Crystal & Case & Theory & Bader charge of Ga (one atom 1.4 Å from the defect's centre) [e] & Bader charge of Ga (mean over 2 atoms 2.4 Å from the defect's centre) [e] & Bader charge of Ga (one atom 2.5 Å from the defect's centre) [e] & Bader charge of N (mean over 2 atoms 2.8 Å from the defect's centre) [e] & Bader charge of N (mean over 2 atoms 2.9 Å from the defect's centre) [e] & Bader charge of Ga (one atom 3.2 Å from the defect's centre) [e] \\
\hline
GaN & S incorporated on the N sublattice adjacent to a vacant N site, net charge 0 e & r²SCAN & 0.94 & 1.08 & 1.54 & -1.60 & -1.60 & 1.18 \\